First-principles data

Compound & Symmetry & Theory & Remark & ω$_{max}$(Γ) [cm^-1] \\
\hline
Ba2Sr2LiZn & Amm2 & PET-OMat-S (machine-learned potential) & without LO-TO splitting & 275 \\
cubic Cu3 Ti1 & No. 221 & HSE06 & doubtful; without LO-TO splitting & 233 \\
tetragonal Ag1 Cu2 Ga1 & No. 123 & PET-OMat-S (machine-learned potential) & without LO-TO splitting & 200 \\
trigonal As1 Hg1 Sb1 & No. 156 & LDA & without LO-TO splitting & 159 \\